{"compound": "Cu(cyclo[CCH2CH2CHCHCH2CH2CH])(hfac) adsorbed on Al-terminated θ-CuAl2(001)", "system": "hfac: hexafluoroacetylacetonate", "method": "rev-vdW-DF2", "remark": "the surface itself rearranges", "d(Cu_ads–Al_surf), shortest [Å]": 2.45, "d(C_ads–Al_surf), shortest [Å]": 2.02, "d(O_ads–Al_surf), shortest [Å]": 1.87, "longest Cu-C bond length in the adsorbate [Å]": 2.28, "largest C-C bond length inside the adsorbate [Å]": 1.55, "longest O-C bond length in the adsorbate [Å]": 1.47}